[HSE06 on r²SCAN geometries] interstitial Sn in PSG, P/Si = 0.125, Fermi level at the middle of the band gap (remark: not checked against measurements; the glass is a bond-switching model; no lower charge was tried): preferred charge state = 0.00 e
[HSE06 on r²SCAN geometries] SiC (space group P6_3mc, hexagonal), substitutional Sn on the Si site at the C core of the vacancy Frank partial, 4H, 1/4[0001] Burgers vector, ⟨11-20⟩ line, (0001) fault, lowest core configuration found, one defect per 12.3 Å of dislocation line (remark: not checked against measurements): equilibrium charge state q at the dislocation core for EF = E_VBM + Eg/2 = 0.00 e, most stable charge state in the bulk with the Fermi level at mid-gap = 0.00 e, charge transition level ε(+2/0) at the dislocation core, relative to the bulk VBM = 1.02 eV
[PBEsol on r²SCAN geometries] Ca atom inserted into amorphous ZrO2, Fermi level at the middle of the band gap (remark: not checked against measurements; a learned potential made the glass): preferred charge state = 2 e
[HSE06 on r²SCAN geometries] Si (space group Fd-3m, cubic), Ge substituting for Si at the vacancy-type Frank partial dislocation, Burgers vector 1/3⟨111⟩, line along ⟨110⟩, fault plane (111), core structure: 5/7 ring, with every atom fourfold, one defect per 15.4 Å of line (remark: not checked against measurements): equilibrium charge state q at the dislocation core for EF = E_VBM + Eg/2 = 0.00 e, most stable charge state in the bulk with the Fermi level at mid-gap = 0.00 e
[HSE06 on r²SCAN geometries] InP (space group F-43m, cubic), interstitial Li at the perfect screw dislocation, Burgers vector 1/2⟨110⟩, line along ⟨110⟩, core structure: glide set, reconstructed with a double period, one defect per 16.7 Å of line (remark: not checked against measurements): equilibrium charge state q at the dislocation core for EF = E_VBM + Eg/2 = 1 e, most stable charge state in the bulk with the Fermi level at mid-gap = 1 e, charge transition level ε(+1/-1) at the dislocation core, relative to the bulk VBM = 1.05 eV
[r²SCAN+rVV10 on r²SCAN geometries] K atom inserted into amorphous ZnSnO3, Fermi level at the middle of the band gap (remark: not checked against measurements; a learned potential made the glass): preferred charge state = 1 e
[r²SCAN+rVV10 on r²SCAN geometries] interstitial Y in H-free amorphous SiOC at 9% C, Fermi level at the middle of the band gap (remark: not checked against measurements; the glass is a bond-switching model): preferred charge state = 1 e
[DD-PBE0 on r²SCAN geometries] additional Ge atom in carbon-doped oxide (SiCOH) with one methyl per Si atom, Fermi level at the middle of the band gap (remark: not checked against measurements; the glass is a bond-switching model; no lower charge was tried): preferred charge state = 0.00 e
[HSE06 on r²SCAN geometries] GaAs (space group F-43m, cubic), V_As at the perfect screw dislocation core, Burgers vector 1/2⟨110⟩, line along ⟨110⟩, core structure: glide set, reconstructed with a double period, one defect per 16.0 Å of line (remark: not checked against measurements): equilibrium charge state q at the dislocation core for EF = E_VBM + Eg/2 = -1 e, most stable charge state in the bulk with the Fermi level at mid-gap = 1 e, charge transition level ε(+1/-1) at the dislocation core, relative to the bulk VBM = 0.53 eV, charge transition level ε(-1/-3) at the dislocation core, relative to the bulk VBM = 1.13 eV, ε(+3/+1) − E_VBM in the bulk = 0.08 eV, ε(+1/-1) − E_VBM in the bulk = 0.80 eV
[r²SCAN] Ta atom inserted into amorphous Si3N4, Fermi level at the middle of the band gap (remark: not checked against measurements; a learned potential made the glass; the guest binds to a flaw of the glass in some cells): preferred charge state = 1 e
[HSE06 on r²SCAN geometries] BAs (space group F-43m, cubic), C_As substitutional defect at a 90° Shockley partial with B core, Burgers vector 1/6⟨112⟩, line along ⟨110⟩, glide plane (111), core structure: glide set, with the double-period reconstruction, one defect per 13.5 Å of line (remark: not checked against measurements): equilibrium charge state q at the dislocation core for EF = E_VBM + Eg/2 = -1 e, most stable charge state in the bulk with the Fermi level at mid-gap = -1 e
[r²SCAN] Sr_i in a-SiBCN:H (8% H), Fermi level at the middle of the band gap (remark: not checked against measurements; the glass is a bond-switching model; no lower charge was tried; the guest binds to a flaw of the glass in some cells): preferred charge state = 0.00 e
[PBEsol on r²SCAN geometries] Au atom inserted into amorphous Si3N4, Fermi level at the middle of the band gap (remark: not checked against measurements; a learned potential made the glass; no lower charge was tried; the guest binds to a flaw of the glass in some cells): preferred charge state = -1 e
[PBEsol on r²SCAN geometries] an extra Ir atom in amorphous SiO2 of ordinary density, built by bond switching, Fermi level at mid-gap (remark: not checked against measurements; the glass is a bond-switching model): preferred charge state = 0.00 e
[HSE06 on r²SCAN geometries] AlP (space group F-43m), Si on P's site at the P core of the 30° Shockley partial, Burgers vector 1/6⟨112⟩, line along ⟨110⟩, glide plane (111), core structure: glide set, with its core atoms paired along the line, one defect per 15.5 Å of line (remark: not checked against measurements): equilibrium charge state q at the dislocation core for EF = E_VBM + Eg/2 = -1 e, most stable charge state in the bulk with the Fermi level at mid-gap = -1 e, ε(+1/0) − E_VBM in the bulk = 0.20 eV, ε(0/-1) − E_VBM in the bulk = 0.69 eV
[r²SCAN] excess Cd atom dissolved in porous OSG (SiCOH) at two methyl groups per three Si, Fermi level at the middle of the band gap (remark: not checked against measurements; the glass is a bond-switching model; no lower charge was tried): preferred charge state = 0.00 e